Computed values

[r2SCAN+rVV10] amorphous Hf2Si2O5N2, reaction Hf-O + H2 → Hf-H + H-O of one molecule with one Hf-O bond, at one 2.33 Å bond picked as typical, with the attacked Hf bonded to 5 O and 2 N, and the leaving O to 1 Si and 2 Hf at angles of 87° and 108° to the bond (remark: barely checked against measurements; a learned potential made the glass; probably about 0.2 eV too low, to judge by coupled cluster on molecules; the search is unsure in glasses with a metal; the attacked bond doesn't fully break): transition-state energy (relative to the free gas and the empty glass) = 1.70 eV
[rev-vdW-DF2//r2SCAN+rVV10] Si(100)-(2×1) with H-Si-Si-H surface dimers, reaction Si-H* + Co(iPr-amd)2 → Si-Co(iPr-amd)* + HiPr-amd (ligand exchange on a hydrogen-ended surface; iPr-amd = N,N'-diisopropylacetamidinato), 1.18 nm² cell (remark: not checked against measurements; a structure isn't fully relaxed; crowded by its periodic images): transition-state energy (relative to the separated reactants) = -0.15 eV
[r2SCAN on r2SCAN+rVV10 geometries] amorphous Si46N32C26H28 (SiCN:H, [H] = 21 at.%), reaction Si-C + H2 → Si-H + H-C of one molecule with one Si-C bond, at one 1.91 Å bond picked as typical, with the attacked Si bonded to 2 N and 2 C, and the leaving C to 1 H and 3 Si at angles of 97°, 112° and 127° to the bond (remark: barely checked against measurements; the glass is a bond-switching model; other bonds change too; this glass's gap and easiest reactions may be those of defects; probably about 0.2 eV too low, to judge by coupled cluster on molecules): transition-state energy (relative to the free gas and the empty glass) = 2.79 eV, activation barrier (from the molecule's lowest state beside the bond) = 2.75 eV
[r2SCAN+rVV10] α-cristobalite SiO2(101) with a single-silanol surface concentration of 4.9 × 10¹⁴ cm⁻², reaction Mg-O-H* + TiCl4 → Mg-O-TiCl3* + HCl (next cycle's ligand exchange; following O-H* + MgCp2 → O-Mg(C5H5)* + CpH and then O-Mg(C5H5)* + H2O → O-Mg(OH)* + CpH; the grafted Mg is bonded to two O and one OH of the surface), 1.63 nm² cell (remark: this method missed its lab check on barriers; the reference surface relaxed to a lower form; the starting fragment isn't quite the equation's): transition-state energy (relative to the separated reactants) = -0.61 eV, reverse barrier (from the adsorbed products) = 0.27 eV
[r2SCAN+rVV10] Si3N4 (amorphous, surface NH2: 4.3 nm⁻², surface NH: 4.3 nm⁻²), etch step (*N)2(*NH)Si(NH2) + HF(g) + NH3(g) → (*N)(*NH)SiF(NH2) + *NH + NH3(g) (HF breaking the Si-N back bond (to *N), with NH3 as the proton's relay), at the Si that starts bonded to N at 1.71, N at 1.71, N at 1.81 and N at 1.85 Å, whose 1.81 Å bond breaks, 1.16 nm² cell (remark: this method missed its lab check on barriers; a lower path may exist; its edge-sharing tetrahedra may be unusually reactive; one patch of a glass that a learned potential made; one site of one small amorphous model; the surface is metastable, as it has a lower form): transition-state energy (relative to the separated reactants) = 0.38 eV, reverse barrier (from the adsorbed products) = 1.00 eV
[PBE0-D3(BJ) on r2SCAN+rVV10 geometries] LaAlO3 glass, reaction Al-O + H2O → Al-OH + H-O of one molecule with one Al-O bond, at one 1.73 Å bond picked as typical, with the attacked Al bonded to 4 O, and the leaving O to 2 Al and 2 La at angles of 84°, 118° and 131° to the bond (remark: barely checked against measurements; a learned potential made the glass; other bonds change too; probably about 0.2 eV too low, to judge by coupled cluster on molecules; the search is unsure in glasses with a metal; the attacked bond doesn't fully break): transition-state energy (relative to the free gas and the empty glass) = 1.08 eV
[r2SCAN on r2SCAN+rVV10 geometries] amorphous Si4O5N2, reaction Si-N + H2 → Si-H + H-N of one molecule with one Si-N bond, at one 1.84 Å bond picked for a low transition state and for a low product, with the attacked Si bonded to 3 O and 1 N, and the leaving N to 3 Si at angles of 110° and 142° to the bond (remark: barely checked against measurements; a learned potential made the glass; probably about 0.2 eV too low, to judge by coupled cluster on molecules): transition-state energy (relative to the free gas and the empty glass) = 1.32 eV, activation barrier (from the molecule's lowest state beside the bond) = 0.89 eV
[r2SCAN+rVV10] ZrSiO4 glass, reaction Zr-O + NH3 → Zr-NH2 + H-O of one molecule with one Zr-O bond, at one 1.98 Å bond picked for a low transition state, with the attacked Zr bonded to 6 O, and the leaving O to 2 Zr at an angle of 103° to the bond (remark: barely checked against measurements; a learned potential made the glass; other bonds change too; probably about 0.2 eV too low, to judge by coupled cluster on molecules; the search is unsure in glasses with a metal; the attacked bond doesn't fully break): transition-state energy (relative to the free gas and the empty glass) = 0.04 eV, activation barrier (from the molecule's lowest state beside the bond) = 1.28 eV